DFT results

| Crystal | System | Theory | Remark | Result |
|---|---|---|---|---|
| α-cristobalite SiO2(101) with 4.9 single silanols per nm² | Hf atom (in C9H24HfN3O3; bonded to 3 N, and to 2 O of the surface) of the adsorbed product of the step O-Hf(NEtMe)3* + O3 → O-Hf(NEtMe)2(NMeCHMe-OOOH)* (earlier: Hf(NEtMe)4 binds at O-H and loses NEtMe as HNEtMe), coverage 0.61 per nm² | PBEsol ΔSCF on r2SCAN+rVV10 geometries | not checked against measurements; the product may have lower forms; less sure for a transition metal in a compound | core-level Hf 4f7/2 binding-energy shift (relative to Hf bonded to 4 N in gaseous Hf(NEtMe)4) 0.78 eV |
| hydroxylated monoclinic HfO2(-111), with 2.3 terminal OH and 2.3 bridging OH per nm² | surface Hf atom (bonded to 7 O; 1.6 Å below the adsorbate-free surface's top heavy atom) beside intact adsorbed acetone, coverage 0.76 per nm² | r2SCAN ΔSCF on r2SCAN+rVV10 geometries | its lab check passed, but had no case like this; a bond of the surface opens; less sure for a transition metal in a compound | core-level Hf 4f7/2 binding-energy shift (relative to the substrate's own line) 0.28 eV; initial-state part of the Hf 4f7/2 shift (relative to the substrate's own line) 0.15 eV; final-state (screening) part of the Hf 4f7/2 shift (relative to the substrate's own line) 0.13 eV |
| β-Si3N4(0001) with 6.0 NH2 and 6.0 NH per nm² | Hf atom (in C6H23HfN6Ti; bonded to 3 N, and to 4 N of the surface) of the adsorbed product of the step Hf-N-H* + Ti(NMe2)4 → Hf-N-Ti(NMe2)3* + HNMe2 (earlier: HfCl4 binds at N-H and loses Cl as HCl, then NH3 replaces the grafted group's Cl with NH2, releasing HCl (three times)), coverage 0.67 per nm² | HSE06 ΔSCF on r2SCAN+rVV10 geometries | not checked against measurements; the product may have lower forms; less sure for a transition metal in a compound | core-level Hf 4f7/2 binding-energy shift (relative to Hf bonded to 4 Cl in gaseous HfCl4) -5.22 eV |
| gaseous hafnium tetrabromide (HfBr4) | Hf atom (bonded to 4 Br), isolated molecule | HSE06 ΔSCF on r2SCAN+rVV10 geometries | its lab check passed, but lacked some of these elements; less sure for a transition metal in a compound | core-level Hf 4f7/2 binding-energy shift (relative to Hf bonded to 4 Cl in gaseous HfCl4) -0.39 eV |
| bare rutile TiO2(110) | Hf atom (in C6H18HfN3; bonded to 3 N, and to 3 O of the surface) of the adsorbed product of the step Hf(NMe2)4 → Hf(NMe2)3* + NMe2*, coverage 0.87 per nm² | HSE06 ΔSCF on r2SCAN+rVV10 geometries | not checked against measurements; the product may have lower forms; less sure for a transition metal in a compound | core-level Hf 4f7/2 binding-energy shift (relative to Hf bonded to 4 N in gaseous Hf(NMe2)4) 1.47 eV |
| germanium (100) surface in the 2×1 reconstruction with one hydrogen atom bonded to each dimer atom | Hf atom (in C9H24HfN3; bonded to 3 N, and to Ge of the surface) of the adsorbed product of the step Ge-H* + Hf(NEtMe)4 → Ge-Hf(NEtMe)3* + HNEtMe, surface concentration Γ = 0.78 nm⁻² | PBEsol ΔSCF on r2SCAN+rVV10 geometries | not checked against measurements; the product may have lower forms; less sure for a transition metal in a compound | core-level Hf 4f7/2 binding-energy shift (relative to Hf bonded to 4 N in gaseous Hf(NEtMe)4) -0.16 eV |
| bare Mo(110) | Hf atom (bonded to 4 Br, and to 4 Mo of the surface) of intact adsorbed HfBr4, coverage 0.89 per nm² | r2SCAN ΔSCF on r2SCAN+rVV10 geometries | not checked against measurements; partly dissociated, with a bond stretched by over 18%; less sure for a transition metal in a compound | core-level Hf 4f7/2 binding-energy shift (relative to Hf bonded to 4 Br in gaseous HfBr4, after adding the adsorbate-free surface's work function) -4.04 eV; initial-state part of the Hf 4f7/2 shift (relative to Hf bonded to 4 Br in gaseous HfBr4, after adding the adsorbate-free surface's work function) -1.06 eV; final-state (screening) part of the Hf 4f7/2 shift (relative to Hf bonded to 4 Br in gaseous HfBr4, after adding the adsorbate-free surface's work function) -2.98 eV |
| O-terminated TiN(111) (1 ML of O on the sites of the next N layer, with H on one third of the O atoms) | Hf atom (bonded to 4 F, and to O of the surface) of intact adsorbed HfF4, surface concentration Γ = 1.08 nm⁻² | PBEsol ΔSCF on r2SCAN+rVV10 geometries | not checked against measurements; an idealized termination; less sure for a transition metal in a compound | core-level Hf 4f7/2 binding-energy shift (relative to Hf bonded to 4 F in gaseous HfF4, after adding the adsorbate-free surface's work function) -4.09 eV |
| hydroxylated monoclinic ZrO2(001), with 7.5 bridging OH per nm² | Hf atom (in Cl3Hf; bonded to 3 Cl, and to 3 O of the surface) of the adsorbed product of the step O-H* + HfCl4 → O-HfCl3* + HCl, coverage 0.93 per nm² | PBEsol ΔSCF on r2SCAN+rVV10 geometries | not checked against measurements; the product may have lower forms; less sure for a transition metal in a compound | core-level Hf 4f7/2 binding-energy shift (relative to Hf bonded to 4 Cl in gaseous HfCl4) -2.52 eV |
| bare amorphous Al2O3 | Hf atom (bonded to 4 Cl, and to 2 O of the surface) of intact adsorbed HfCl4, coverage 0.90 per nm² | HSE06 ΔSCF on r2SCAN+rVV10 geometries | not checked against measurements; one small patch, and a learned potential made the glass; at best metastable, as a reacted form is lower; less sure for a transition metal in a compound | core-level Hf 4f7/2 binding-energy shift (relative to Hf bonded to 4 Cl in gaseous HfCl4) -1.00 eV |
| fluorine-passivated Si(111) surface with one F per outermost Si atom | Hf atom (in Cl3Hf; bonded to 3 Cl, and to 2 F of the surface) of reacted HfCl4 (split into Cl3FHf (with F from the slab, on F) and Cl (on Si)), surface concentration Γ = 0.87 nm⁻² | HSE06 ΔSCF on r2SCAN+rVV10 geometries | not checked against measurements; an idealized termination; other products may be lower; less sure for a transition metal in a compound | core-level Hf 4f7/2 binding-energy shift (relative to Hf bonded to 4 Cl in gaseous HfCl4) -0.58 eV |
| pristine aluminum (111) substrate | Hf atom (in C6H18HfN3; bonded to 3 N, and to 3 Al of the surface) of the adsorbed product of the step Hf(NMe2)4 → Hf(NMe2)3* + NMe2*, surface concentration Γ = 0.91 nm⁻² | RPBE ΔSCF on r2SCAN+rVV10 geometries | not checked against measurements; the product may have lower forms; less sure for a transition metal in a compound | core-level Hf 4f7/2 binding-energy shift (relative to Hf bonded to 4 N in gaseous Hf(NMe2)4, after adding the adsorbate-free surface's work function) -0.79 eV |